With r2SCAN on r2SCAN+rVV10 geometries, we obtain for one Xe atom in amorphous-phase SiO2 (at the bottleneck of one simulation cell, within a ring of 9 Si and 9 O, centered 2.59 Å from the nearest atom of the unperturbed glass, shortest contact Xe···O 2.93 Å) (remark: not checked against measurements; a learned potential made the glass) an Ea for permeation (highest transition state on the easiest route through the glass vs. the free gas) of 1.06 eV and an activation energy for diffusion, from the most stable site to the top of the easiest path through the glass of 1.16 eV.